Calculated properties

LDA gives K2TeBr4 (I4/mmm) an elastic Debye temperature of 153.4 K. PBEsol gives AuI2Rb3 (No. 139) an elastic Debye temperature of 102.5 K. r²SCAN predicts that Cs2PbZn2Te4 (C2/m) has an elastic Debye temperature of 151.7 K. PBEsol gives GeIrNiSi (No. 26) an elastic Debye temperature of 375.3 K. PBEsol predicts that La3NAs2 (Immm) has an elastic Debye temperature of 292.2 K. LDA gives Ge3Si6Sn (No. 44) an elastic Debye temperature of 445.2 K. PBEsol gives AlNaS2 (No. 15) an elastic Debye temperature of 312.9 K. PBEsol gives HfNb3S6 (R-3) an elastic Debye temperature of 354.4 K.